First-principles data

Formula, Space group, System, Theory, ρλ perpendicular to the c-axis [10⁻¹⁶ Ω m²], ρλ figure of merit for c-axis transport [10⁻¹⁶ Ω m²]
γ-TiAl, No. 123, P = 10 GPa, PBEsol, 7.433, 9.680